Computed values

crystal	space group	case	functional	remark	result
m-ZrO2	-	scandium on the zirconium site paired with a vacancy on the oxygen sublattice, charge +1, on the O site with 3 Zr at 2.05 to 2.16 Å, atom: Sc with 6 O at 2.06 to 2.25 Å, part of the defect	r2SCAN meta-GGA	-	Bader charge of Sc (ground state) 2.08 e
amorphous indium gallium zinc oxide with an atomic ratio of In:Ga:Zn = 5:1:3	-	O atom (neighbours Zn at 1.95 Å (which has 3 O), In at 2.10 Å (5 O), In at 2.28 Å (6 O), In at 2.32 Å (5 O); 2.02 Å from the defect) at an O vacancy holding one H (charge +1; as H on metal; the missing O was bonded to 2 In and 2 Zn; nearest metals Zn at 1.9 Å, Zn at 2.0 Å, In at 2.2 Å, In at 2.4 Å and Ga at 3.3 Å)	HSE06 on r²SCAN geometries	such values missed their lab check; a learned potential made the glass	quadrupole coupling C_Q of ¹⁷O -2.93 MHz; field-gradient asymmetry η 0.04
monoclinic HfO2	P21/c	Ba on Hf's site next to S on O's site, charge -1, spin 1/2, on the O site with 3 Hf at a mean 2.08 Å, about C1 symmetry, nucleus: O with 3 Hf at 2.06 to 2.25 Å and 1 S at 2.31 Å, 2.31 Å from the atom with the most spin	r²SCAN on HSE06 geometries	this charge is never the stable one; in a test radical the isotropic part was over 25% off the all-electron value	isotropic ¹⁷O hyperfine coupling a -72.4 MHz; axial ¹⁷O hyperfine coupling b (A∥ = a + 2b) -47.4 MHz
Hf_Si near the interface of SiO2 with the polar (0001) and (000-1) faces of 4H-SiC	-	2.5 Å into the amorphous SiO2 from interface 2, the C face, (000-1), of 4H-SiC against SiO2, at a site bonded to 1 C + 3 O	HSE06 hybrid DFT	one site in one model; includes a wider rearrangement of the stack; its rebonding leaves an atom further out short of a bond; this method missed its lab check; includes rebonding	mass-weighted displacement ΔQ between the charge states (+1/-1) 6.0 amu^½ Å